Simulation summary

With r²SCAN+D3(BJ), we obtain for a 2D sheet of ScSbSe₂Te in Cm (1L) a formation energy of -0.97 eV per atom.